First-principles data

Q: What does PBEsol give for a SrTiO3/CaTiO3 superlattice (perovskite structure, (001) orientation) (alternating layers 1 and 1 cation planes thick, mechanically free) (remark: not checked against measurements)?
A: The E − 0.5 E(perovskite SrTiO3) − 0.5 E(perovskite CaTiO3) is 61.4 meV per formula unit.

Task: estimate the LDA result for a perovskite cell of 8 SrTiO3 units with 4 of its strontium atoms replaced by calcium (one quasi-random realization, no residual stress) (remark: not checked against measurements; the perovskite cell's tilts and polarity may come from its cation order).
Answer: E − 0.5 E(perovskite SrTiO3) − 0.5 E(perovskite CaTiO3) 65.6 meV per formula unit